## a-GaZnO (Ga:Zn = 2:1), Zn atom (neighbours O at 1.86, 2.00, 2.09 and 2.29 Å; nearest metal Ga at 2.85 Å; 3.85 Å from the defect) at an O vacancy (charge +2; the missing O was bonded to 2 Ga and 2 Zn; nearest metals Ga at 2.1 Å, Ga at 2.3 Å, Zn at 2.4 Å, Zn at 2.7 Å and Ga at 3.6 Å)
HSE06 on r2SCAN geometries results
remark: such values missed their lab check; a learned potential made the glass; the sign means little, as η is near 1
⁶⁷Zn quadrupolar coupling constant C_Q: -36.6 MHz
asymmetry parameter of the nuclear quadrupole interaction: 0.84

## a-GaZnO (Ga:Zn = 1:2), Zn atom (bonded to 4 O; 3.03 Å from the defect) at interstitial H (charge -1; as a hydroxyl; nearest metals Ga at 2.3 Å, Zn at 2.4 Å, Zn at 2.6 Å, Zn at 2.7 Å and Zn at 3.0 Å)
r2SCAN results
remark: such values missed their lab check; a learned potential made the glass; metals trap two of the electrons, and in HSE06 such forms are almost never as stable as charge +1; includes a lasting rearrangement of the glass
⁶⁷Zn quadrupolar coupling constant C_Q: -15.7 MHz
asymmetry parameter of the nuclear quadrupole interaction: 0.52

## amorphous Ga-Zn oxide (Ga:Zn = 1:1), Zn atom (bonded to 4 O at 1.90 to 2.04 Å) (the higher in coupling of 2 such), defect-free, quenched sample 8
LAK on r2SCAN geometries results
remark: such values missed their lab check; a learned potential made the glass; the sign means little, as η is near 1
⁶⁷Zn quadrupolar coupling constant C_Q: 21.2 MHz

## a-InZnO (In:Zn = 1:2), Zn atom (bonded to 4 O; 3.30 Å from the defect) at an O vacancy holding two H (charge +2; as one H on metal and a hydroxyl; the missing O was bonded to 1 In and 3 Zn; nearest metals Zn at 1.7 Å, In at 1.9 Å, Zn at 2.2 Å, Zn at 2.7 Å and In at 3.3 Å)
HSE06 on r2SCAN geometries results
remark: such values missed their lab check; a learned potential made the glass
⁶⁷Zn quadrupolar coupling constant C_Q: 25.9 MHz